Calculated properties

| compound | space group | case | method | result |
|---|---|---|---|---|
| orthorhombic Sr2CuO3 (distrontium copper trioxide) | Immm | Gd(Sr), 1 in 10 | PBEsol | ΔE_sub -1.61 eV |
| tetragonal TiNiGe2(100) surface | P4/nmm | 11.0 Å film | HISS | theoretical band gap 0.00 eV |